Compound  Symmetry  Case  Method  Remark  Result
scandium germanide (Sc5Ge3)  No. 193  substitutional Ag on the Sc site (AgSc) (15-fold site), 1 out of 20  vdW-DF-C09  -  density of states within about 0.4 eV of the Fermi energy 0.671 states/eV per atom
Cd3HgSe2S2  No. 38  -  PBEsol+D3  doubtful: it includes the strain energy of another functional's geometry  heat of formation -0.49 eV per atom
indium gallium zinc oxide (InGaZnO4)  No. 160  substitutional Fe on the Zn site (FeZn), 1 out of 4  r²SCAN  doubtful: the run may have ended in a false, metastable or unconverged electronic or spin state  substitution energy E_sub 1.00 eV
MgZn3O4  Cc  Cu substituting for Zn (site 3 of 3), 1 in 12  r²SCAN  -  substitution energy E_sub 2.61 eV
NaBH4 (110)  No. 137  thickness t = 9.0 Å  HSE  -  VBM depth below vacuum 7.96 eV
nickel vanadium oxide (NiVO4)  No. 15  (110) facet, thickness t = 13.6 Å  r2SCAN+rVV10  doubtful: the run may have ended in a false, metastable or unconverged electronic or spin state  magnetic moment per atom 0.22 Bohr magnetons per atom
intermetallic BaSrZn2  No. 160  -  HSE  -  density of states within about 0.4 eV of the Fermi energy 0.823 states/eV per atom
AgCuAlGaSe4  Pm  -  HSE  -  electron band mass 0.14 m0
cobalt aluminum germanide (Co2AlGe)  No. 123  substitutional Si on the Ge site (SiGe), 1 out of 8  r2SCAN+rVV10  doubtful: it includes the strain energy of another functional's geometry  substitution energy E_sub -0.90 eV
Cu2HgSiSe4  No. 121  neutral Si-on-Cu antisite (SiCu), simulation box of 32 atoms  HSE  -  calculated widest DOS gap near the Fermi level EF 0.744 eV; calculated gap between the highest occupied and lowest unoccupied levels 0.000 eV
tin silicide (Sn3Si5)  No. 6  -  GGA-PBEsol  -  unit-cell edge length a 5.862 Å; unit-cell parameter b 4.128 Å; unit cell dimension c 8.241 Å
Se  No. 221  substitutional I atom (ISe), 1 out of 32  HSE  doubtful  substitution energy E_sub 0.71 eV
Be2H3BO5  No. 1  atomically thin sheet, 3L  r2SCAN+D3(BJ)  -  thickness d from the bottommost to the topmost atom 15.88 Å; mean spacing of neighbouring layers 5.284 Å
intermetallic V3Mo4  No. 139  -  MACE-MPA-0 (machine-learned potential)  -  atomic volume 14.7 Å^3/atom
MnHfF6  R-3  (10-10) surface, 8.3 Å film  r²SCAN  -  maximum local spin moment 4.426 μB
ZrTi3C2Se2  No. 156  neutral Se self-interstitial (Se_i), simulation box of 32 atoms  HSE  -  calculated gap between the highest occupied and lowest unoccupied levels 0.000 eV
intermetallic CoAuCu4Sn6 (100)  No. 12  thickness t = 6.2 Å  r²SCAN  -  density of states within about 0.2 eV of the Fermi energy 0.519 states/eV per atom
magnesium zinc sulfide (MgZn2S3)  No. 8  substitutional Cd on the Zn site (CdZn), 1 out of 10  BEEF-vdW  doubtful: it includes the strain energy of another functional's geometry  substitution energy E_sub 0.44 eV
platinum palladium nickel silicide (PtPd3Ni4Si8)  No. 6  substitutional Co on the Ni site (CoNi) (10-fold site), 1 out of 8  BEEF-vdW  doubtful: it includes the strain energy of another functional's geometry  substitution energy E_sub -0.25 eV
GeSi3 (001)  No. 59  H-passivated thin film, t = 10.9 Å  r²SCAN  -  VBM depth below vacuum 5.05 eV
indium aluminum antimonide (InAl2Sb3)  No. 44  (010) facet, thickness t = 6.7 Å  DFT-LDA  -  VBM depth below vacuum 4.83 eV
Ga4NPAs2 (100)  No. 121  thickness t = 5.3 Å  HISS  -  VBM depth below vacuum 5.35 eV
intermetallic Ag6Al5  No. 8  -  HSEsol  -  density of states within about 0.4 eV of the Fermi energy 0.269 states/eV per atom
ZnAlAsS  No. 160  substitutional Cd on the Al site (CdAl), 1 out of 16  DFT-LDA  doubtful  cell spin magnetic moment 0.381 μB; maximum local spin moment 0.059 μB